crystal, space group, case, functional, remark, surface energy per unit area [J/m2]
LiMg2AsI2, P-3m1, (0001) surface, r²SCAN+rVV10, may be polar, 1.1
ScMo3, P3m1, (01-13) surface, r2SCAN meta-GGA, -, 2.4
tetragonal MoPb15S16, #139, (2 1 1) slab, r²SCAN+rVV10, -, 0.4
orthorhombic AlY2Si2, #71, (0 1 0) slab, r2SCAN meta-GGA, -, 1.2
NdAgCl4, I41/a, (110) surface, r²SCAN+rVV10, -, 0.4
triclinic Al4Zn7Cu6Se8S8, #1, (-1 1 1) slab, r2SCAN meta-GGA, -, 0.5
GeSi4C5, I-4, (100) surface, r2SCAN meta-GGA, -, 3.3
rhombohedral Al3MnHf2, #166, (10-11) slab, r2SCAN meta-GGA, -, 1.9
orthorhombic TaCuS3, #62, (1 0 3) slab, r2SCAN meta-GGA, -, 0.3
RhNbO4, Pbcn, (130) surface, r2SCAN meta-GGA, -, 1.5
V3Te3I, P3m1, (0001) surface, r²SCAN+D4, -, 0.1
hexagonal Pt3Pa, #194, (10-10) slab, r2SCAN meta-GGA, -, 1.6
tetragonal Cd3Mg3Te2Se4, #115, (1 0 0) slab, r²SCAN+rVV10, -, 0.5
tetragonal CoTaTi, #107, (1 0 5) slab, GGA-PBEsol, -, 2.5
orthorhombic Au3CuHf4, #25, (0 1 0) slab, GGA-PBEsol, -, 2.0
CaLaScHfO6, P21, (010) surface, r2SCAN meta-GGA, -, 1.4